tetragonal LaOF (100)/cubic InSb (110) junction
functional: r²SCAN+rVV10
work of separation: 0.399 J/m²
shortest distance across: 2.10 Å
interface dipole: -1.52 eV

Pm-3m VRh3(110) on C2221 Y3TaO7(100), fit 2
functional: r²SCAN+rVV10
remark: this method failed a lab check: work of separation
work of separation: 2.25 J/m²

tetragonal Zr5Te4 (110)/X1-La2SiO5 (10-1) junction
functional: r²SCAN+rVV10
shortest distance across: 2.11 Å
interface dipole: 1.10 eV

zirconium nickel germanide ZrNiGe (Pnma, no. 62)
functional: r2SCAN
net moment: 0.00 μB/atom

P41212 SiO2(001) on Fm-3m SrO(100)
functional: r²SCAN+rVV10 with HSE06 band edges
valence offset (film less substrate): -1.68 eV
conduction offset (film less substrate): 1.10 eV

antifluorite K2S (110)/tetragonal CuInSe2 (110) interface, coincidence cell 2
functional: r²SCAN+rVV10 with HSE06 band edges
valence offset (film less substrate): -0.735 eV
conduction offset (film less substrate): 1.88 eV

Pnnm FeAs2(101) on Fm-3m MgO(100)
functional: r²SCAN+rVV10 with HSE06 band edges
valence offset (film less substrate): 2.24 eV
conduction offset (film less substrate): -3.13 eV

trigonal Co2AlSi2 (11-20)/tetragonal ZnGeP2 (110) junction
functional: r²SCAN+rVV10
remark: this method failed a lab check: work of separation
work of separation: 1.93 J/m²

tetragonal TiAl (101) on top of cubic Ca3SnO (110)
functional: r²SCAN+rVV10 with HSE06 band edges
remark: this method failed a lab check: a barrier's change between two metals on one substrate
electron barrier: 0.685 eV
hole barrier: -0.444 eV

P3121 Se(10-10) on P63mc GaN(10-10)
functional: r²SCAN+rVV10 with HSE06 band edges
valence offset (film less substrate): 1.40 eV
conduction offset (film less substrate): -0.224 eV

P63/mmc ScAl3C3(0001) on P63mc ZnO(0001)B, fit 2
functional: r²SCAN+rVV10
work of separation: 3.79 J/m²
shortest distance across: 2.09 Å

cubic HfN (100)/tetragonal BaTiO3 (100) junction
functional: r²SCAN+rVV10
shortest distance across: 2.04 Å
interface dipole: -2.00 eV

cubic ScAl3 (110)/hexagonal YCuO2 (11-22) junction, coincidence cell 2
functional: r²SCAN+rVV10
remark: this method failed a lab check: work of separation
work of separation: 2.02 J/m²

cubic GaSb (110)/cubic ErNiSb (110) junction
functional: r²SCAN+rVV10
work of separation: 1.94 J/m²
shortest distance across: 2.63 Å
interface dipole: 0.447 eV

orthorhombic Pd2B (101)/loellingite FeAs2 (010) junction
functional: r²SCAN+rVV10
remark: this method failed a lab check: work of separation
work of separation: 2.05 J/m²

lanthanum tin selenide La2SnSe (I4_1/amd, no. 141)
functional: r²SCAN+rVV10
density: 6.18 g/cm³
energy above competing phases: 11 meV/atom
cohesive energy: 5.26 eV/atom
states at Fermi level: 0.22 per eV per atom